linear response in r2SCAN run on HgIn4Te3 in #13 finished: electron-phonon coupling λ = 0.74